r2SCAN+rVV10 gives the MoP2(111)/RbLaSe2(0001) interface a d_min (film–substrate) of 3.35 angstrom and an interfacial dipole energy of 2.46 eV.
r2SCAN+rVV10 predicts that the Ag3Sn(100)/AlGaN2(010) [wurtzite (10-10)] interface has a d_min (film–substrate) of 2.18 angstrom and an interfacial dipole energy of -0.09 eV.